First-principles data

Li5FeTi6O16 [Pm, No. 6]
functional: PBE+U
largest spin moment on one atom: 4.240 μB

ordered MnS0.5Se0.5 [R-3m, No. 166], biaxial ε∥ = +4.5%, (0001) plane
functional: PBE
largest spin moment on one atom: 4.178 μB
energy relative to the unstrained cell: 27.45 meV/atom
mean in-plane stress, positive in tension: 5.221 GPa